Computed values

At the r2SCAN+rVV10 level, the etch step (*N)2SiF2 + CHF3(g) → (*N)SiF3 + *N(CHF2) (CHF3 breaking the Si-N back bond; once the site has reacted with 1 HF; the site also has a dative bond to *NH2) on β-phase Si3N4 (0001) surface functionalized with NH2 at 6.0 groups/nm² and NH at 6.0 groups/nm² (lateral cell size: 1.50 nm²) (remark: charges from the smooth valence density) shows an atoms-in-molecules charge on the reacting silicon atom in the transition structure of 3.21 e, an atoms-in-molecules charge on the reacting nitrogen atom in the transition structure of -2.06 e, an atoms-in-molecules charge on the reacting carbon atom in the transition structure of 1.45 e and an atoms-in-molecules charge on the reacting fluorine atom in the transition structure of -0.83 e.